First-principles data

K4ZnAs2 [R-3m], (11-20)-oriented surface, 14.2 Å film by DFT-PBEsol -> specific surface energy 0.31 J/m²
BiTeI [P3m1], sheet, 1 layer by DFT (LDA) -> energy of cleavage 0.20 J/m²
Ti2TaAl5 [P4/mmm], neutral Ta vacancy defect, 32-atom cell by DFT-PBEsol -> near-Fermi-level density of states (DOS, window half-width ≈ 0.4 eV) 0.595 states/eV per atom
In2Ga2AsN3 [Pm] by DFT-PBEsol -> formation enthalpy -0.04 eV atom⁻¹
K2TaNbO6 [Fm-3m], Ca on the K site, 1 in 6 by DFT-PBE -> calculated largest Eg near the Fermi energy 1.737 eV, calculated E_gap (HOMO-LUMO) 0.000 eV [observed: undoped KTa0.5Nb0.5O3 (alloy): band gap 3.6 eV]
CsNiCl3-type cesium cadmium tribromide, Al on the Cd site, 1 in 6 by DFT-PBEsol -> unit-cell parameter a 7.569 Å, c 6.697 Å, average of the 6 shortest interatomic distances from the doping site 2.538 Å, per-atom volume change ΔV/V0 -1.410 %
D022 TaGa3, (100)-oriented surface, 3.8 Å film by DFT-PBE -> near-Fermi-level density of states (DOS, window half-width ≈ 0.2 eV) 0.775 states/eV per atom
Sn2SiGeO8 [Pmmm] by PBEsol+D3(BJ) -> directional harmonic mean hole mass ⟨1/mh*⟩⁻¹ 1.687 m₀, frequency of the highest optical mode at Γ in the computed cell 874.2 cm-1